Simulation summary

cubic GdPd<sub>3</sub>B (Pm-3m, no. 221) by DFT (r2SCAN) (remark: the crystal is unstable) => energy change ΔE on giving off solid Gd 1.44 eV/atom